First-principles data

## Fe2Hf3Si4 (C2/m), (010) surface, 5.8 Å film
DFT (r2SCAN) results
computed energy band gap: 0.00 eV

## SrCaIn2Al2TeSe7 (P1)
hybrid DFT (HSE06) results
volume per atom: 28.8 Å^3/atom

## 14H-PbI2, nanosheet, 1-layer
TASK results
ionization potential: 6.79 eV

## CrMn2Co (P4/mmm), (110) facet, film 6.0 angstroms in thickness
DFT-PBEsol results
remark: doubtful
magnetization M: 1.16 μB/atom

## Sc4BiSe2 (P2_1/m)
DFT-PBEsol results
mean density of states in a window of roughly ±0.4 eV centred on E_F: 0.657 states/eV per atom

## Ca3MgIn4 (P4/mmm)
HSEsol results
computed energy band gap: 0.00 eV

## CaAu5Al (I-4m2)
SCAN+rVV10 results
computed energy band gap: 0.00 eV

## Zr8NO2, (10-10)-oriented film, ~12 Å thick, indexed on the ordered crystal's axes, outermost O replaced by C
DFT-PBEsol results
computed energy band gap: 0.00 eV